Compound, Space group, System, Functional, r2SCAN+U Boltzmann-transport phonon thermal conductivity anisotropy factor (highest/lowest direction) at T = 300 K, Four-phonon scattering fraction for heat-carrying modes at 300 K from the Boltzmann transport equation with r2SCAN+U [%]
TlRaCoF6, F-43m, temperature: 300, r2SCAN+U, 1.00, 18